Simulation summary

| formula | space group | system | expt. | method | remark | result |
|---|---|---|---|---|---|---|
| C<sub>5</sub>H<sub>5</sub>N<sub>3</sub>O | No. 2 | at a pressure of 4 GPa | - | HSE06+D3(BJ) | - | calculated direct band gap 3.587 eV |
| scandium aluminum gallium nitride Sc<sub>2</sub>AlGaN<sub>4</sub> | No. 6 | at a pressure of 20 GPa | - | r2SCAN | - | calculated direct band gap 2.354 eV |
| WInO4 | P-3m1 | -3% biaxial strain in the (10-10) plane, other dimensions held | - | PBEsol | - | calculated direct band gap 3.090 eV |
| C<sub>12</sub>H<sub>12</sub>N<sub>2</sub>Se<sub>2</sub> | No. 2 | at a pressure of 3 GPa | - | HSE06+D3 | - | calculated direct band gap 2.873 eV |
| PbZn<sub>3</sub>Se<sub>3</sub>Te | No. 44 | in the CdZn<sub>3</sub>Se<sub>3</sub>Te lattice | - | HSE06 | - | calculated direct band gap 1.587 eV |
| tin silicide SnSi<sub>4</sub> | No. 141 | - | - | LDA | - | calculated direct band gap 0.158 eV |
| C<sub>16</sub>H<sub>11</sub>N<sub>3</sub> | No. 2 | at a pressure of 1 GPa | - | HSE06+D3 | - | calculated direct band gap 2.523 eV; hole effective mass m<sub>h</sub>* harmonically averaged over directions 1.989 m_0 |
| tungsten molybdenum oxide WMoO<sub>6</sub> | No. 156 | - | - | sX-LDA | - | calculated direct band gap 2.798 eV |
| C<sub>24</sub>H<sub>20</sub>Si | No. 114 | (110) in-plane biaxial strain of +1% | - | r2SCAN+D3(BJ) | doubtful: the cell isn't fully relaxed | calculated direct band gap 4.375 eV |
| In2GaBNP3 | P1 | +2% biaxial strain in the (010) plane | - | HSE06 | - | calculated direct band gap 0.760 eV; energy difference ΔE with respect to the unstrained lattice 8.634 meV atom⁻¹; mean biaxial stress (tension positive) 3.874 GPa |
| AlGaP<sub>2</sub>Te<sub>4</sub>Se<sub>4</sub> | No. 1 | +1% [100] uniaxial strain, lateral dimensions fixed | - | GLLB-SC | - | calculated direct band gap 1.629 eV |
| AsF<sub>3</sub> | No. 225 | - | - | HSE06 | - | calculated direct band gap 4.171 eV |
| Li<sub>2</sub>BaAsP | No. 107 | - | - | HSE06 | - | calculated direct band gap 1.045 eV |
| tungsten molybdenum oxide W<sub>3</sub>MoO<sub>12</sub> | No. 107 | under uniaxial strain of -1.2% in the [100] direction | - | TASK | - | calculated direct band gap 1.047 eV |
| WMoSSe<sub>3</sub> | No. 11 | at a pressure of 1.5 GPa | - | GW (G₀W₀@PBE) | - | calculated direct band gap 1.566 eV |
| Cd<sub>5</sub>Pb<sub>2</sub>S<sub>6</sub>Se | No. 160 | - | - | HSE06 | - | calculated direct band gap 1.964 eV |
| C<sub>7</sub>H<sub>8</sub>N<sub>4</sub>S | No. 4 | - | - | RS-DDH | - | calculated direct band gap 5.149 eV |
| KInP<sub>2</sub>S<sub>7</sub> | No. 5 | at a pressure of 0.5 GPa | - | evGW@r2SCAN | - | calculated direct band gap 4.164 eV |
| cesium potassium indium bromide CsK<sub>2</sub>InBr<sub>4</sub> | No. 139 | at a pressure of 2 GPa | - | GLLB-SC | - | calculated direct band gap 3.923 eV |
| Pb3SnSe3Te | Amm2 | -2% biaxial strain in the (001) plane | - | TASK | - | calculated direct band gap 0.555 eV |
| Li<sub>2</sub>BeSiTe<sub>4</sub> | No. 1 | - | - | sX-LDA | - | calculated direct band gap 0.959 eV |
| CuAgCdSiSe<sub>2</sub>Te<sub>2</sub> | No. 5 | in the CuAgZnSiSe<sub>2</sub>Te<sub>2</sub> lattice | - | HSE06 | - | calculated direct band gap 1.236 eV |
| C<sub>52</sub>H<sub>46</sub>O<sub>4</sub> | No. 2 | - | - | M06-2X | - | calculated direct band gap 4.947 eV |
| strontium copper oxide SrCu<sub>2</sub>O<sub>2</sub> | No. 141 | (110) in-plane biaxial strain of +1.5% | unstrained SrCu2O2 (tetragonal, I41/amd): optical gap 3.3 eV (direct, approximate) | HSE06 | - | calculated direct band gap 3.138 eV |